Simulation summary

Formula	Symmetry	Case	Theory	Remark	Density of states within about 0.4 eV of the Fermi level [states/eV per atom]
Sc7P3	P63mc	W substituting for Sc (site 1 of 3), 1 in 28	HSE06	-	0.526
CaLa2CSn	P4/mmm	-	MS-PBEl	-	0.302
Ta<sub>2</sub>Si	I4/mcm, tetragonal	Mg<sub>Si</sub>, 1 in 8	r²SCAN	-	0.565
ε-TiO	-	-	PBEsol	doubtful: the average over energy may be far from the value at the Fermi level itself, and can even change the other way	0.248
SrNi<sub>4</sub>SbAs<sub>2</sub>	P4/mmm, tetragonal	O<sub>i</sub><sup>0</sup>, 32-atom cell	PBEsol	-	0.704
SrNiIn<sub>4</sub>	Cmcm, orthorhombic	-	PBEsol	-	0.407
Ca2PtSi	P21/m	-	r²SCAN	-	0.463
Hf<sub>6</sub>C<sub>5</sub>	R-3m, rhombohedral	V<sub>C</sub><sup>0</sup> (3-fold site), 33-atom cell	r²SCAN	-	0.429
Sr<sub>2</sub>Rh<sub>3</sub>AgSb<sub>4</sub>	P-4m2, tetragonal	Ru<sub>Rh</sub> (4-fold site), 8.33% Ru	PBEsol	-	0.566
SrNiSn<sub>3</sub>	I4mm, tetragonal	Zr<sub>Sr</sub>, 1 in 5	HSE06	-	0.324
Y<sub>2</sub>ZrP<sub>3</sub>	I4/mmm, tetragonal	Zr<sub>i</sub><sup>0</sup>, 30-atom cell	OFR2	doubtful: the average over energy may be far from the value at the Fermi level itself, and can even change the other way	0.317
Y<sub>8</sub>GaSe<sub>4</sub>S<sub>3</sub>	R-3m, rhombohedral	I<sub>Se</sub> (site 2 of 2), 1 in 8	LDA	-	0.380